Computed values

Formula & Symmetry & Functional & Cell volume per atom [Å^3/atom] \\
\hline
trigonal CsNaWF6 & P-31c, no. 163 & r2SCAN+U & 20.5 \\